Computed values

With r2SCAN on HSE06 geometries, we obtain for a Cl substitutional on C adjacent to a Ti substitutional on Si in 4H-SiC (4H polytype, charge +2, spin 1/2, on the quasi-cubic site of C and the quasi-cubic site of Si, about Cs symmetry, nucleus: C with 3 Si at 1.82 to 1.85 Å and 1 Ti at 2.03 Å, 2.03 Å from the atom with the most spin, mean of 2 alike) (remark: in a test radical the isotropic part was over 25% off the all-electron value) an isotropic HFCC for ¹³C of -5.30 MHz and an anisotropic ¹³C HFC A_aniso (A∥ = A_iso + 2A_aniso) of 2.71 MHz.
With PBEsol on HSE06 geometries, we obtain for Be on a lattice site adjacent to a lattice vacancy in cubic diamond (C) (charge -3, spin 1/2, about Cs symmetry, nucleus: C with 3 C at 1.51 to 1.53 Å and 1 Be at 1.78 Å, 2.96 Å from the atom with the most spin, mean of 2 alike) (remark: not a gapped ground state in this method) an isotropic HFCC for ¹³C of 39.4 MHz, an anisotropic ¹³C HFC A_aniso (A∥ = A_iso + 2A_aniso) of 7.57 MHz and an integrated spin magnetization in the atom's Voronoi volume of 0.066 electrons.